With r²SCAN, we obtain for TaSb3O8 (Pc) a hole effective mass along the b axis of 2.5 mₑ, a hole effective mass at 11° from the c axis of 3.9 mₑ and a hole effective mass at 11° from the normal to the bc plane of 9.2 mₑ. With r²SCAN, we obtain for Cu2NiSnSe4 (CNTSe) (P1) a hole effective mass m_h* at 9° to the [110] axis of 0.80 mₑ, a hole effective mass at 15° from the c* axis of 2.5 mₑ and a hole effective mass m_h* at 17° to the [1−10] axis of 2.9 mₑ. With r²SCAN+rVV10, we obtain for C12H8Cl2CoN4 (Fdd2) an effective hole mass along the crystallographic c axis of 9.3 mₑ. With r²SCAN+rVV10, we obtain for K2PbBeBr6 (R3) a m* of holes parallel to the (001) plane of 7.2 mₑ and an effective hole mass along the crystallographic c axis of 4.3 mₑ. Calculations on TaNaTeO6 (P-31c) with r²SCAN yield a m* of holes parallel to the (001) plane of 4.9 mₑ and an effective hole mass along the crystallographic c axis of 13 mₑ. Calculations on Ba2FeInO5 (Imma) with r²SCAN+U yield a m_h* (∥ a) of 0.42 mₑ and an effective hole mass along the crystallographic c axis of 0.62 mₑ. With r²SCAN, we obtain for HfCr3GaSe8 (R3m) a m* of holes parallel to the (001) plane of 2.0 mₑ and an effective hole mass along the crystallographic c axis of 2.4 mₑ. With r²SCAN, we obtain for CuScSe2 (C2/m) a hole effective mass along the b axis of 0.45 mₑ, a hole effective mass at 11° from the normal to the bc plane of 0.54 mₑ and a hole effective mass at 11° from the c axis of 0.62 mₑ. With r²SCAN+rVV10, we obtain for C10H19NO6 (P1) a hole effective mass m_h* at 9° to the [1−1−1] axis of 2.0 mₑ, a hole effective mass m_h* at 21° to the [101] axis of 4.3 mₑ and a hole effective mass m_h* at 21° from the b* axis of 15 mₑ. Calculations on Zr2Cs3P5S18 (Cc) with r²SCAN+rVV10 yield a hole effective mass along the b axis of 6.9 mₑ and a m_h* (∥ a) of 8.2 mₑ. With r²SCAN, we obtain for GaBaON (Pca21) a m_h* (∥ a) of 0.36 mₑ, an effective hole mass along the crystallographic c axis of 2.4 mₑ and a hole effective mass along the b axis of 4.8 mₑ. With r²SCAN+rVV10, we obtain for SnBaS2 (P21/m) an effective mass of holes at 13° to the a-axis of 0.63 mₑ, a hole effective mass along the b axis of 0.82 mₑ and a hole effective mass at 13° from the c* axis of 2.9 mₑ. Calculations on Cs2SeBr2F4 (I4/mmm) with r²SCAN+rVV10 yield an effective hole mass along the crystallographic c axis of 0.13 mₑ. Calculations on RuHgF6 (P-1) with r²SCAN yield an effective mass of holes at 6° to the a-axis of 3.4 mₑ, a hole effective mass m_h* at 7° to the [111] axis of 6.9 mₑ and a hole effective mass m_h* at 12° to the [01−1] axis of 23 mₑ. Calculations on GaScAg2Se4 (I-4) with r²SCAN+rVV10 yield a m* of holes parallel to the (001) plane of 3.5 mₑ and an effective hole mass along the crystallographic c axis of 2.9 mₑ. Calculations on VCrCa2O7 (Cm) with r²SCAN+U yield a hole effective mass at 28° from the normal to the bc plane of 3.4 mₑ, a hole effective mass along the b axis of 4.1 mₑ and a hole effective mass at 28° from the c axis of 5.3 mₑ.